First-principles data

When Zr2NbN3 (zirconium niobium nitride) (space group Immm) is calculated with WC, the density of states within about 0.2 eV of the Fermi level is 0.358 states/eV per atom. When fluorite CdF2 (space group Fm-3m) (+0.8% biaxial strain in the (111) plane) is calculated with DFT (r2SCAN), the calculated band gap is 3.42 eV. Experimentally, unstrained CdF2 (Fm-3m) has a band gap of 8.0 eV (approximate value). We ran DFT (PBEsol) on cubic SrSnO3 (remark: doubtful) and found that its hole mass (harmonic mean over directions) is 1.002 m_e. When InTaO4 (indium tantalum oxide) (space group Cmmm) is calculated with mBJ, the hole mass (harmonic mean over directions) is 2.250 m_e. We ran PBE+D3 on cubic CeO2 (-1% biaxial strain in the (001) plane) and found that its energy relative to the unstrained cell is 3.458 meV/atom and its mean in-plane stress, positive in tension is -3.947 GPa. We ran DFT (r2SCAN) on Al1 Sb1 (space group I41/amd) and found that its calculated band gap is 0.00 eV. Measurements on Al1 Sb1 (sphalerite, F-43m) find a band gap of 1.6 eV (298 K). We ran optB88-vdW on Nb2WCrN4 (space group Fmm2) and found that its calculated band gap is 0.00 eV. We ran rVV10 on NiI2 (nickel iodide) (space group C2/m) (-2.4% uniaxial strain along [100], other dimensions held) and found that its magnetic moment is 0.00 μB per atom. We ran HSE06@PBE on GaAl2P3 (gallium aluminum phosphide) (space group P3m1) and found that its calculated smallest direct gap is 2.469 eV. When C2 Si1 Ta1 (space group P63mc) is calculated with MACE-MPA-0 (machine-learned potential) (remark: without LO-TO splitting), the highest zone-center phonon is 621 cm⁻¹. We ran PW91 on the Fe-Pt-Ni compound Fe3Pt4Ni5 (space group Pmmm) (+2.4% uniaxial strain along [001]) and found that its density of states within about 0.4 eV of the Fermi level is 0.923 states/eV per atom, its spin polarisation near the Fermi level is -49.42 % and its largest spin moment on one atom is 2.966 μB. When orthorhombic TiNiSi (+1% biaxial strain in the (001) plane) is calculated with PET-OMAD-S (machine-learned potential), the energy relative to the unstrained cell is 2.466 meV/atom and the mean in-plane stress, positive in tension is 3.049 GPa. When IrCoSi4 (iridium cobalt silicide) (space group P4/mmm) is calculated with PET-OMat-S (machine-learned potential), the elastic constant C44 is 63.24 GPa, the Poisson's ratio (Hill average) is 0.362, the longitudinal speed of sound in a polycrystal is 5.769 km/s, the transverse speed of sound in a polycrystal is 2.685 km/s and the elastic Debye temperature is 371.6 K. When Li12WMoN8 (lithium tungsten molybdenum nitride) (space group P-4m2) is calculated with DFT (PBEsol), the formation energy is -0.84 eV per atom. We ran DFT (r2SCAN) on a sheet of BiSbSe2Te (-2% biaxial strain in its plane) and found that its ionization energy is 5.67 eV. When a two-dimensional crystal of HgSnCl4 (mercury tin chloride) is calculated with HSE03, the calculated band gap is 2.61 eV. When GaAlP2 (space group P3m1) (+1% uniaxial strain along [1-100]) is calculated with DFT (PBEsol), the energy relative to the unstrained cell is 0.837 meV/atom and the uniaxial stress, positive in tension is 1.306 GPa. When Zn6S3SeTe2 (space group P3m1) (+1.6% biaxial strain in the (0001) plane, other dimensions held) is calculated with DFT (PBEsol), the electron effective mass is 0.11 electron masses. We ran PET-OMat-S (machine-learned potential) on VS2 (vanadium sulfide) (space group P-3m1) (remark: doubtful: it includes the strain energy of another functional's geometry) and found that its formation energy is -0.85 eV per atom. When MgZn3O4 (magnesium zinc oxide) (space group Pm) (at 4 GPa) is calculated with DFT (PBE), the volume is 12.0 Å³ per atom. We ran AM05 on Sc2GaN3 (scandium gallium nitride) (space group P3m1) (remark: doubtful: it includes the strain energy of another functional's geometry) and found that its formation energy is -1.45 eV per atom. When AgAlTe2 (silver aluminum telluride) (space group Pm) is calculated with DFT (r2SCAN) (remark: doubtful: the average over energy may be far from the value at the Fermi level itself, and can even change the other way), the density of states within about 0.4 eV of the Fermi level is 0.436 states/eV per atom. When Li2CdSrH6 (lithium cadmium strontium hydride) (space group P4/mmm) is calculated with PET-OMat-S (machine-learned potential), the formation energy is -0.11 eV per atom. When Cd2 Hg1 S2 Se1 (space group P3m1) is calculated with DFT (PBEsol), the bulk modulus is 58 GPa.